the study of doping limits (r2SCAN, against HSE06's band edges) gives Sr4As2O (I4/mmm, no. 139) a p-type doping limit above the valence-band top of -0.18 eV and a n-type doping limit below the conduction-band bottom of -0.40 eV.
the study of doping limits (r2SCAN+rVV10, against HSE06's band edges) gives InGa2As3 (Cmc2_1, no. 36) a p-type doping limit above the valence-band top of -0.95 eV and a n-type doping limit below the conduction-band bottom of -0.48 eV.
the study of doping limits (r2SCAN+rVV10, against HSE06's band edges) gives GeSi8 (P2_1/m, no. 11) a p-type doping limit above the valence-band top of -0.76 eV and a n-type doping limit below the conduction-band bottom of -0.91 eV.
the study of doping limits (r2SCAN+rVV10, against HSE06's band edges) predicts that Al4BiSb3 (I-42m, no. 121) has a p-type doping limit above the valence-band top of -0.47 eV and a n-type doping limit below the conduction-band bottom of 0.00 eV.
the study of doping limits (r2SCAN, against HSE06's band edges) gives La4O4TeS (P-3m1) a p-type doping limit above the valence-band top of -0.71 eV and a n-type doping limit below the conduction-band bottom of -0.37 eV.
the study of doping limits (r2SCAN, against HSE06's band edges) gives LuCuO2 (P6_3/mmc, no. 194) a p-type doping limit above the valence-band top of -0.22 eV.
the study of doping limits (r2SCAN, against HSE06's band edges) gives Ba3Sr2(O2)4F2 (C2/m) a p-type doping limit above the valence-band top of 0.61 eV and a n-type doping limit below the conduction-band bottom of 2.15 eV.
the study of doping limits (r2SCAN+rVV10, against HSE06's band edges) gives NaMoSeS (P-1, no. 2) a p-type doping limit above the valence-band top of -0.88 eV and a n-type doping limit below the conduction-band bottom of 0.88 eV.
the study of doping limits (r2SCAN+rVV10, against HSE06's band edges) predicts that HgO (P3_121, no. 152) has a p-type doping limit above the valence-band top of 0.40 eV, a n-type doping limit below the conduction-band bottom of -0.47 eV and a lower doping limit of -0.47 eV.
the study of doping limits (r2SCAN+rVV10, against HSE06's band edges) predicts that NaGaGeSe4 (I-4) has a p-type doping limit above the valence-band top of 1.03 eV.
the study of doping limits (r2SCAN+rVV10, against HSE06's band edges) gives cinnabar-type HgSe (P3221) a p-type doping limit above the valence-band top of -0.17 eV and a n-type doping limit below the conduction-band bottom of -0.07 eV.
the study of doping limits (r2SCAN, against HSE06's band edges) predicts that MgSnAs2 (P-4m2, no. 115) has a p-type doping limit above the valence-band top of 0.48 eV and a n-type doping limit below the conduction-band bottom of -0.73 eV.